Computed values

Sr₂SnTe₃ [Immm, No. 71], electrons in the conduction band / r2SCAN with spin–orbit coupling / (S²σ/τ)_max at T = 300 K 24 ×10¹⁰ W/(m K² s) / (S²σ/τ)_max at T = 600 K 56 ×10¹⁰ W/(m K² s) / (S²σ/τ)_max at T = 900 K 89 ×10¹⁰ W/(m K² s)
Ag₂SnTeS₂ [Imm2, No. 44], valence-band holes / r2SCAN with spin–orbit coupling (remark: The undoped crystal's own electrons and holes change the coefficient by 10 μV/K or more up to 10¹⁹ per cm³ at 600 K and up to 10¹⁹ at 900 K, and the second set's often at heavier doping and lower temperature too. Those values, of which some even have their sign reversed, hang on the gap, and on giving electrons and holes the same relaxation time. r2SCAN usually makes a gap too narrow. HSE06 gives these bands a gap of 0.94 eV) / (S²σ/τ)_max at T = 300 K 8.3 ×10¹⁰ W/(m K² s) / (S²σ/τ)_max at T = 600 K 19 ×10¹⁰ W/(m K² s) / (S²σ/τ)_max at T = 900 K 32 ×10¹⁰ W/(m K² s)